PbCdIn2Cl6 in P4mm was studied in r2SCAN+rVV10, where its quadrupole coupling size (In) equals 10.7 MHz and its highest NQR line (In) equals 1.77 MHz.
the chromium gallium arsenide Cr$_{6}$GaAs in R$\bar{3}$ was studied in r2SCAN meta-GGA, where its quadrupole coupling size (Ga) equals 20.8 MHz, its highest NQR line (Ga) equals 10.4 MHz, its field gradient Vzz (As) equals 5.73 ×10²¹ V/m², its field gradient's asymmetry (As) equals 0.00, its quadrupole coupling size (As) equals 43.1 MHz and its highest NQR line (As) equals 21.6 MHz.
the francium protactinium bromide FrPaBr$_{6}$ in R$\bar{3}$m was studied in r2SCAN+rVV10, where its quadrupole coupling size (Br) equals 55.9 MHz and its highest NQR line (Br) equals 28.9 MHz.
Within r2SCAN+rVV10, Ba6 Cl1 H2 N3 in P$\bar{3}$m1 is found to have a quadrupole coupling size (Cl) of 2.88 MHz and a highest NQR line (Cl) of 1.44 MHz.
As1 La2 Rh4 Sb3 in P$\bar{4}$m2 was studied in r2SCAN meta-GGA, where its quadrupole coupling size (As) equals 65.8 MHz and its highest NQR line (As) equals 32.9 MHz.
Within r2SCAN meta-GGA, intermetallic Nb$_{6}$NiPd in I4/mmm is found to have a quadrupole coupling size (Pd) of 64.1 MHz and a highest NQR line (Pd) of 19.2 MHz.
Within r2SCAN meta-GGA, Ba9Zn4N in I4/m is found to have a quadrupole coupling size (N) of 0.439 MHz and a highest NQR line (N) of 0.329 MHz.
Within r2SCAN meta-GGA, La2MgIr2 in Immm is found to have a quadrupole coupling size (Mg) of 17.1 MHz and a highest NQR line (Mg) of 4.92 MHz.
intermetallic CrMnCo$_{4}$ in C2/m was studied in r2SCAN meta-GGA, where its quadrupole coupling size (Mn) equals 29.7 MHz and its highest NQR line (Mn) equals 8.84 MHz.
Fr1 H4 N2 O2 P1 in P4$_{3}$2$_{1}$2 was studied in r2SCAN meta-GGA, where its quadrupole coupling size (O) equals 4.67 MHz, its highest NQR line (O) equals 1.39 MHz, its field gradient Vzz (N) equals -7.61 ×10²¹ V/m², its field gradient's asymmetry (N) equals 0.14, its quadrupole coupling size (N) equals 3.76 MHz and its highest NQR line (N) equals 2.95 MHz.
Within r2SCAN+U, Ba2 Cu1 F14 Mn2 Zn1 in C2/c is found to have a quadrupole coupling size (Cu) of 117 MHz, a highest NQR line (Cu) of 59.5 MHz, a field gradient Vzz (Zn) of -5.00 ×10²¹ V/m², a field gradient's asymmetry (Zn) of 0.72, a quadrupole coupling size (Zn) of 14.7 MHz and a highest NQR line (Zn) of 4.08 MHz.
Within r2SCAN+rVV10, the barium indium gallium selenide Ba$_{2}$InGaSe$_{5}$ in Cmc2$_{1}$ is found to have a quadrupole coupling size (Ga) of 13.9 MHz and a highest NQR line (Ga) of 7.52 MHz.
K2PuHfO6 in Fm-3m was studied in r2SCAN+U, where its quadrupole coupling size (Hf) equals 40.5 MHz, its highest NQR line (Hf) equals 8.68 MHz, its field gradient Vzz (O) equals 4.13 ×10²¹ V/m², its field gradient's asymmetry (O) equals 0.44, its quadrupole coupling size (O) equals 2.56 MHz and its highest NQR line (O) equals 0.740 MHz.
the strontium calcium vanadium oxide SrCa$_{2}$V$_{2}$O$_{8}$ in R$\bar{3}$ was studied in r2SCAN meta-GGA, where its quadrupole coupling size (Ca) equals 2.16 MHz, its highest NQR line (Ca) equals 0.462 MHz, its field gradient Vzz (V) equals -0.26 ×10²¹ V/m², its field gradient's asymmetry (V) equals 0.00, its quadrupole coupling size (V) equals 0.323 MHz and its highest NQR line (V) equals 0.069 MHz.
Ge1 Sc2 Si1 Ti2 in P4mm was studied in r2SCAN meta-GGA, where its quadrupole coupling size (Ge) equals 0.658 MHz, its highest NQR line (Ge) equals 0.110 MHz, its field gradient Vzz (Si) equals -0.33 ×10²¹ V/m² and its field gradient's asymmetry (Si) equals 0.00.
the strontium nickel silicide Sr$_{2}$Ni$_{2}$Si in R$\bar{3}$m was studied in r2SCAN+rVV10, where its quadrupole coupling size (Ni) equals 17.5 MHz, its highest NQR line (Ni) equals 8.73 MHz, its field gradient Vzz (Si) equals 5.06 ×10²¹ V/m² and its field gradient's asymmetry (Si) equals 0.00.
the indium aluminum phosphide InAlP$_{2}$ in P$\bar{4}$m2 was studied in r2SCAN meta-GGA, where its quadrupole coupling size (Al) equals 2.60 MHz, its highest NQR line (Al) equals 0.779 MHz, its field gradient Vzz (P) equals -1.19 ×10²¹ V/m² and its field gradient's asymmetry (P) equals 0.44.
Within r2SCAN meta-GGA, intermetallic Mn$_{2}$Co$_{2}$Al$_{7}$ in C2/m is found to have a quadrupole coupling size (Co) of 28.6 MHz and a highest NQR line (Co) of 6.07 MHz.
Ba1 I1 S1 in C2/m was studied in r2SCAN+rVV10, where its quadrupole coupling size (S) equals 47.2 MHz, its highest NQR line (S) equals 23.6 MHz, its field gradient Vzz (I) equals 3.30 ×10²¹ V/m², its field gradient's asymmetry (I) equals 0.49, its quadrupole coupling size (I) equals 54.9 MHz and its highest NQR line (I) equals 15.8 MHz.
La2Ni6GaSi in C2/m was studied in r2SCAN meta-GGA, where its quadrupole coupling size (Ga) equals 37.3 MHz, its highest NQR line (Ga) equals 19.1 MHz, its field gradient Vzz (Si) equals -2.97 ×10²¹ V/m² and its field gradient's asymmetry (Si) equals 0.81.
Cs1 Se5 Si1 Ta1 in P$\bar{1}$ was studied in r2SCAN+rVV10, where its quadrupole coupling size (Ta) equals 608 MHz, its highest NQR line (Ta) equals 128 MHz, its field gradient Vzz (Si) equals 1.75 ×10²¹ V/m² and its field gradient's asymmetry (Si) equals 0.79.
Within r2SCAN+U, F1 Ni1 O2 in C222$_{1}$ is found to have a quadrupole coupling size (O) of 13.8 MHz, a highest NQR line (O) of 3.99 MHz, a field gradient Vzz (F) of 11.0 ×10²¹ V/m² and a field gradient's asymmetry (F) of 0.41.
Within r2SCAN+rVV10, the potassium sodium calcium bromide K$_{2}$NaCaBr$_{5}$ in Cmc2$_{1}$ is found to have a quadrupole coupling size (Ca) of 1.17 MHz and a highest NQR line (Ca) of 0.227 MHz.
Ca2 Co1 O6 Sb1 in P2$_{1}$/c was studied in r2SCAN+U, where its quadrupole coupling size (Co) equals 186 MHz, its highest NQR line (Co) equals 39.9 MHz, its field gradient Vzz (Sb) equals 8.09 ×10²¹ V/m², its field gradient's asymmetry (Sb) equals 0.30, its quadrupole coupling size (Sb) equals 106 MHz and its highest NQR line (Sb) equals 31.3 MHz.